| formula | space group | case | theory | remark | result |
|---|---|---|---|---|---|
| bixbyite In2O3 | Ia-3 | F on O's site next to Zn on In's site, charge +1, spin 1/2, on the In site with 6 O at a mean 2.19 Å, about C1 symmetry, nucleus: In with 6 O at 2.12 to 2.38 Å, 2.38 Å from the atom with the most spin | r²SCAN on HSE06 geometries | the isotropic part lacks core polarization | Fermi contact hyperfine parameter a of ¹¹⁵In -129 MHz; anisotropic ¹¹⁵In hyperfine interaction constant b (A∥ = a + 2b) 1.40 MHz |
| surface reaction MoCl₄_ads + H_ads → MoCl₃_ads + HCl_ads on Si-terminated Mo₅Si₃(110) | - | - | rev-vdW-DF2 | this method missed its lab check; a bond is so stretched that an adsorbate may be little more than its pieces; the barrier may be far too high, as the path may not begin at the reactant's lowest pose; the path may not begin at the reactant's pose; only an estimate, as no saddle converged; further bonds break past the saddle | E_act vs. separately adsorbed reactants 2.04 eV |
| initial complex of TaH(CH₃O)₄ with AlH₃ on the gas-phase ligand-exchange pathway to TaH₂(CH₃O)₃ + AlH₂(CH₃O) | - | spin-zero state | ωB97X-D3(BJ) | - | r(Al–O) for the bond made in the reaction 3.17 angstrom; MBO of the Al–O bond that forms in the reaction 0.00 |
| amorphous In-Ga oxide (In:Ga = 2:1) | - | Ga atom (bonded to 4 O at 1.77 to 1.89 Å), defect-free, quenched sample 4 | LAK on r²SCAN geometries | such values missed their lab check; a learned potential made the glass | C_Q(⁷¹Ga) 23.9 MHz |